Computed values

[RPBE//r2SCAN+rVV10] clean InN(0001)-2×2 with In adatoms, reaction B(C2H5)3(g) → B(C2H5)2* + C2H5* (dissociative adsorption; B(C2H5)2 goes to the In adatom and C2H5 to the In rest atom) at an adatom and the nearest rest atom (bare In and bare In), 1.30 nm² cell (remark: not checked against measurements; its electronic state is in doubt): overall reaction energy, from the separated reactants to the product = 1.26 eV
[DD-r2SCAN] HfZrO4 (Pc), Sr on Hf's site next to a vacancy of O, an ordered alloy, in its lowest form at each charge (remark: not checked against measurements): lowest eigenvalue of the elastic dipole tensor in charge state 0 (positive for lattice expansion) = 9.7 eV, intermediate eigenvalue of the elastic dipole tensor in charge state 0 (positive for lattice expansion) = 11.9 eV, largest principal value of the elastic dipole tensor in charge state 0 (positive for lattice expansion) = 16.6 eV
[r²SCAN] amorphous InGaZnO_x (In/Ga/Zn molar ratio 1/3/6), Ga atom (neighbours O at 1.81, 1.90 and 1.90 Å; nearest metal Ga at 2.93 Å; 2.23 Å from the defect) with the most spin in its sphere at an O vacancy holding one H (charge 0; as H on metal; the missing O was bonded to 1 Ga and 3 Zn; nearest metals Zn at 1.8 Å, Zn at 2.0 Å, Ga at 2.2 Å, Zn at 2.5 Å and Zn at 3.2 Å) (remark: a learned potential made the glass; this form is never the stable one in HSE06): s contribution to the local spin moment in the PAW sphere = 0.113 electrons, p-projected spin density integrated over the atomic PAW sphere = 0.094 electrons, spin-up minus spin-down d occupation in the atom's PAW sphere = 0.008 electrons
[HSE06 on r2SCAN geometries] amorphous Ga-Zn mixed oxide with a molar Ga-to-Zn ratio of 5:1, Ga atom (with a share of the trapped electrons; neighbours O at 1.90, 1.93 and 2.05 Å; nearest metal Ga at 2.49 Å; 1.74 Å from the defect) at an O vacancy (charge 0; the missing O was bonded to 3 Ga; nearest metals Ga at 1.5 Å, Ga at 1.7 Å, Ga at 2.4 Å, Ga at 3.1 Å and Ga at 3.4 Å) (remark: such values missed their lab check; a learned potential made the glass): quadrupole interaction constant C_Q of the ⁷¹Ga nucleus = -36.9 MHz, electric field gradient asymmetry parameter = 0.52
[LAK ΔSCF on r2SCAN geometries] amorphous Ga-Zn mixed oxide with a molar Ga-to-Zn ratio of 2:1, O atom (of a hydroxyl; neighbours Ga at 2.00 Å (which has 3 O), Zn at 2.07 Å (5 O), Zn at 2.23 Å (4 O); H at 0.986 Å; 0.99 Å from the defect) at interstitial H (charge -1; as a hydroxyl; nearest metals Zn at 2.4 Å, Ga at 2.4 Å, Ga at 2.4 Å, Zn at 2.5 Å and Ga at 2.6 Å) (remark: a learned potential made the glass; metals trap two of the electrons; includes a lasting rearrangement of the glass; without the cell's charged background, about 0.2 eV higher per unit of positive charge): EB(O 1s) − ⟨EB(O 1s, defect-free film)⟩ = 0.75 eV
[PBEsol on rescaled r2SCAN geometries] titanium nitride (TiN) (No. 225), P in an interstitial position, energetically most favorable site, P dislodges N and takes its place, 6 Ti and 2 N around P, host N moved off regular sites, for PH₃ decomposing to dissolved P and free H₂ (remark: not checked against measurements; the small cell strains the interstitial, raising its energy): dissolution energy neglecting zero-point vibrations = 8.27 eV, zero-point-corrected dissolution energy (zero-point term from r²SCAN) = 8.12 eV
[rev-vdW-DF2] bilayer of H-MoSeTe (Se-Mo-Te from the bottom) on H-MoSeTe (Te-Mo-Se from the bottom) in AbA BcB stacking, stacking listed bottom to top, anions in uppercase (remark: not checked against measurements; sensitive to the choice of valence shells): distance from the top atomic plane of the lower layer to the bottom atomic plane of the upper layer = 3.062 Å
[r2SCAN+rVV10] isolated W adatom on 2 ML of pseudomorphic Pd on Mo(110) (remark: a lower site may have been missed; the added element's arrangement is assumed): adatom–Pd bond length (shortest) at the lowest-barrier diffusion transition state = 2.30 Å, height above the topmost atom of the clean surface at the saddle point of the lowest-barrier hop = 0.70 Å, net Bader charge at the saddle point of the lowest-energy hopping path = 1.02 e, abs(ms) of the adatom from Hirshfeld partitioning, saddle point of the lowest-barrier hop = 0.80 μB
[r2SCAN on HSE06 geometries] β-silicon carbide, Zn at the Si position, 3C polytype, charge +1, spin 3/2, about Td symmetry, nucleus: Si with 4 C at 1.88 to 1.89 Å, 3.59 Å from the atom with the most spin, mean of 6 alike: atomic spin population (Voronoi partitioning) = 0.000 electrons
[r2SCAN+rVV10] individual Sb atom on the (101̄0) surface of Ru (remark: this method missed its lab check on barriers; the slab's magnetism may be an artefact): minimum activation energy for surface diffusion by hopping = 0.436 eV, Ea for hopping along the second-fastest diffusion direction = 1.232 eV
[HSE06] carbon (C) (No. 227), substitutional Ge dopant complexed with a substitutional Al dopant, ground-state configuration in each charge state (remark: the pair may not be bound): trace of the relaxation volume tensor for q = -1, EF at the VBM = 20.7 Å^3, relaxation volume ΔV_rel of the -1 charge state, Fermi energy at the conduction band edge = 19.9 Å^3, slope of defect formation energy vs. (001) biaxial tensile strain, charge state -1, Fermi level at VBM = -1070 meV/%, dE_f/dε for uniaxial stress ∥ [110] (ε > 0 in tension, q = -1, EF = E_VBM, min. over orientations) = -570 meV/%, upper limit over orientations of the formation energy vs. tensile strain slope, uniaxial stress along [110], charge -1, Fermi energy at the valence band edge = -489 meV/%
[r2SCAN+rVV10] hydroxylated α-cristobalite SiO₂(101) (single silanols, 4.9 OH/nm²), reaction O-H* + Si2Cl6 + NH3 → O-Si(SiCl3)Cl2* + NH3·HCl (first ligand exchange; SiCl3 = trichlorosilyl), calculated in a cell of 1.63 square nanometers (remark: the saddle covers only part of the step): saddle-point distance R(Si···O) of the bond formed in the reaction = 2.49 Å, TS bond length of the scissile O-H bond = 1.12 Å, TS bond length of the scissile Si-Cl bond = 2.06 Å
[r²SCAN] SiO2 on Si0.75Ge0.25(110) strained to Si, Si dangling bond (backed by three Si, a centre of the Pb family) with Sb in place of the Si near the interface, 0.8 Å into the Si0.75Ge0.25 from interface 2 (remark: one site in one model; not checked against measurements): passivation reaction energy (negative if exothermic) exchanging atoms with rhombohedral Sb and Si (Fermi level at mid-gap of Si0.75Ge0.25) = -0.70 eV
[TASK] interstitial H near the interface of amorphous SiO2 on β-Ga2O3(010), 3.4 Å into the amorphous SiO2 from interface 1, bonded to 1 O at charge +1, bonded to 1 Si at charge -1 (remark: one site in one model; one charge is only metastable; its depth differs with its charge; the same calculation in HSE06 missed its lab check): Fermi-level position of the +1/0 charge-state crossover above the β-Ga₂O₃ VBM = 4.85 eV
[rev-vdW-DF2] Si₃H₈* → SiH₃SiHSiH₃* + H* on Ni-precovered, Si-terminated NiSi₂(111) (15.6 Ni/nm²), 1.15 nm² of surface per periodic cell (remark: this method missed its lab check on clean surfaces' barriers; the surface itself rearranges; an adsorbate has partly split; an adsorbed state may be short-lived; the barrier may be far too high, as the path may not begin at the reactant's lowest pose): reverse barrier height, Eb,rev, from products at infinite separation on the surface = 0.09 eV
[r²SCAN] single He atom inserted into amorphous WSi₂, in one cell, at the highest saddle of the easiest endless path, with nearby atoms W 2.05, Si 2.21, Si 2.36 Å away (remark: a learned potential made the glass): AIM charge of He = -0.12 e, estimated partial volume per He atom = 6.8 Å^3, max. displacement u_max of the host atoms (reached by Si) = 1.31 Å
[r2SCAN on HSE06 geometries] IGZO (InGaZnO₄) (No. 10), Li at the Zn position complexed with Al at the Zn position, Ga and Zn ordered in rows, charge +1, spin 1/2, about C1 symmetry, nucleus: O with 1 Ga at 1.92 Å, 1 Li at 2.01 Å and 1 Zn at 2.04 Å, with the most spin (remark: in a test radical the isotropic part was over 25% off the all-electron value): a_iso(¹⁷O) = -90.8 MHz, anisotropic ¹⁷O hyperfine coupling constant b (A∥ = a + 2b) = -111 MHz
[PBEsol ΔSCF on HSE06 geometries] a-Al₂O₃ on a-In₃GaZn₂O₈, Ga atom (bonded to 5 O at 1.84 to 2.11 Å; 3.0 Å from the defect's centre; at the interface) at an O vacancy with added N (charge +3; spin moment 2 μB; 1.1 Å into the amorphous In3GaZn2O8 from the interface) in a stack (remark: atoms' shifts narrowly missed their lab check; one small model of the interface; includes a wider rearrangement of the stack; atoms move off their sites): contribution of initial-state effects to the gallium 2p XPS shift compared with the same atom without the defect = 0.66 eV, final-state relaxation contribution to the Ga 2p BE shift vs. the same atom with no defect = 0.03 eV
[r²SCAN] amorphous In-Zn mixed oxide with a molar In-to-Zn ratio of 2:1, Zn atom (bonded to 4 O; to 5 O without the defect; 2.96 Å from the defect) at interstitial H (charge -1; as H on metal; nearest metals In at 2.0 Å, In at 2.1 Å, In at 2.8 Å, In at 3.0 Å and Zn at 3.0 Å) (remark: such values missed their lab check; a learned potential made the glass; usually not the lowest form at this charge; includes a lasting rearrangement of the glass): QCC C_Q for Zn-67 = -36.6 MHz, electric field gradient asymmetry parameter = 0.85
[PBE0-D3(BJ)//ωB97X-D3(BJ)] reactant adduct in the vapor-phase protolysis step Hf(NH₂)₂I₂ + NH₃ → Hf(NH₂)₃I + HI, calculated as a singlet (remark: not checked against measurements): ΔH_298 with respect to the isolated reactants = -81.8 kJ/mol
[DD-r2SCAN] diamond-cubic Ge (Fd-3m), Te on Ge's site, in its lowest form at each charge: trace of the relaxation volume tensor for q = +2, EF at the VBM = 18.7 Å^3, relaxation volume ΔV_rel of the +2 charge state, Fermi energy at the conduction band edge = 34.2 Å^3, slope of defect formation energy vs. (001) biaxial tensile strain, charge state +2, Fermi level at VBM = -112 meV/%, slope of defect formation energy vs. tensile strain, uniaxial stress along [110], charge +2, Fermi level at the valence band edge = -55 meV/%
[RPBE on r2SCAN geometries] rhodium aluminide (RhAl) (No. 221), Ni solute, chemical-potential range limited by precipitation of the pure elements or by vacancies forming spontaneously, without other compounds as competing phases (remark: the same calculation in r2SCAN missed its lab check; this route is in doubt): activation energy for Rh-vacancy-mediated diffusion at equilibrium under Rh-rich conditions, referenced to the most stable site = 5.86 eV, equilibrium activation energy Q for diffusion via Rh vacancies in the Al-rich limit, measured from its lowest-energy site = 3.05 eV
[HSE06 on r2SCAN geometries] pristine monoclinic HfO₂(1̄11), recoil ejection of O from the surface, O recoil at polar 50° from the outward normal, random open azimuth, O outermost with 2 bonds to surface Hf atoms, 1.31 nm² slab cell, 0 K (remark: not checked against measurements): frozen-geometry removal energy E_rem of neutral O = 9.53 eV
[HISS] zinc-blende gallium arsenide (No. 216), Pd at the Ga position, net spin moment: 2 μB for charge +1, 3 μB for charge 0 (remark: the spin is unsure; such values missed their lab check): relaxation energy in charge state +1, from the equilibrium geometry of charge state 0 = 0.08 eV, Huang–Rhys factor on the q = +1 potential energy surface, starting from the q = 0 structure = 5.4, ħω_eff, charge state q = +1, along the +1/0 configuration coordinate = 13 meV, relaxation energy in charge state 0, from the equilibrium geometry of charge state +1 = 0.10 eV, Huang–Rhys factor on the q = 0 potential energy surface, starting from the q = +1 structure = 6.1, ħω_eff, charge state q = 0, along the +1/0 configuration coordinate = 15 meV
[HSE06 on r2SCAN geometries] amorphous InGaZnO_x (In/Ga/Zn molar ratio 5/1/6), O atom (bonded to 1 In and 3 Zn; 2.96 Å from the defect) at an O vacancy (charge 0; the missing O was bonded to 2 In and 2 Zn; nearest metals In at 1.6 Å, In at 1.9 Å, Zn at 2.3 Å, Zn at 2.7 Å and Zn at 2.9 Å) (remark: such values missed their lab check; a learned potential made the glass): ¹⁷O QCC (C_Q) = -1.77 MHz
[DD-RSH-CAM] MgZnO2 (Pmc21), Pt on Zn's site, an ordered alloy: FWHM at 300 K of the luminescence from hole capture by a centre of charge 0 = 0.76 eV
[PBE0-D3(BJ)/SMD//B3LYP-D4] the aqueous cleavage of the Si-O bond of Si(C(CH3)3)(OH)2-OSiH3 (a cluster model of a low-k film or a silane's monolayer) by water, 3 further explicit waters, in pure water, associative path (remark: this method missed its lab check): relative Gibbs energy of the pre-reactive complex (25 °C, separated reactants as zero) = 6.6 kJ/mol, G_rel of the intermediate (adduct, 25 °C, separated reactants as reference) = 115.3 kJ/mol, relative free energy of the product complex (PC) at 25 °C, with the sum of the isolated reactants set to zero = 21.6 kJ/mol
[LAK on r2SCAN geometries] amorphous In-Zn oxide (In:Zn = 5:1), In atom (bonded to 5 O; 3.78 Å from the defect) at an O vacancy holding one H (charge +1; as H on metal; the missing O was bonded to 4 In; nearest metals In at 2.0 Å, In at 2.4 Å, In at 2.5 Å, In at 2.7 Å and Zn at 3.1 Å) (remark: such values missed their lab check, which had only other elements; a learned potential made the glass): ¹¹⁵In quadrupole coupling C_Q (eQV_zz/h) = -117 MHz
[HISS] bixbyite In2O3 (Ia-3), Zn on In's site next to a vacancy of In, on the In site with 6 O neighbours at a mean 2.18 Å and the In site with 6 O neighbours at a mean 2.19 Å, net spin 4 μB at charge +2 and 3 μB at charge +1 (remark: the same atoms are lower as another defect; the spin is unsure; such barriers missed their lab check, and real ones can be far lower): Marcus barrier for electron capture in charge state +2 = 0.39 eV
[HSE06-D3(BJ)//r2SCAN+rVV10] GaN(0001), with OH on three in four of the top Ga atoms and H2O on the rest, reaction O-H* + TiCl4 → O-TiCl3* + HCl (first ligand exchange), 1.05 nm² cell (remark: not checked against measurements; the polar slab has an unscreened field): E_rxn at the most stable site found (separated products vs. separated reactants) = -1.42 eV
[r2SCAN-D4/SMD//B3LYP-D4] oxidation of Ge(OH)₃-SiH₃ (cluster model of SiGe) at the Ge-Si bond by CH₃CO₃H in the presence of HF in water, stepwise oxidation by 1 molar preassociated etchant with 3 added explicit waters (remark: this method missed its lab check; the change with temperature is unreliable; ωB97M-V's barriers for Ge and SiGe are far above those from measured etch rates): log10 of the per-bond transition state theory rate in s⁻¹ at 80 °C with 1 M preformed etchant complex = 2.6
[r2SCAN+rVV10] parallel bilayer of WSi2N4 in AbBcBbA AbBcBbA stacking, 8 GPa pressure applied perpendicular to the layers, first letter is the lowest site, anion sites in capitals (remark: not checked against measurements): energy (enthalpy) relative to AbBcBbA BcCaCcB stacking = 219.86 meV per unit cell, distance from the top atomic plane of the lower layer to the bottom atomic plane of the upper layer = 3.004 Å